- CaLa2O4 [Fd-3m, cubic]: hybrid DFT (HSE06) calculated min. direct gap 5.35 eV
- ThFe5 [P6/mmm, hexagonal]: DFT (r2SCAN) majority-minus-minority spin polarisation of the current 10 %